Task: estimate the PBEsol on HSE06 geometries result for a Rh substitutional on In in bixbyite diindium trioxide (charge +2, spin 1, on the In site with 6 O at a mean 2.18 Å, about Ci symmetry, nucleus: In with 6 O at 2.12 to 2.28 Å, 3.35 Å from the atom with the most spin, mean of 2 alike) (remark: the isotropic part lacks core polarization).
Answer: ¹¹⁵In isotropic hyperfine constant -12.9 MHz and anisotropic ¹¹⁵In hyperfine interaction constant b (A∥ = a + 2b) 0.29 MHz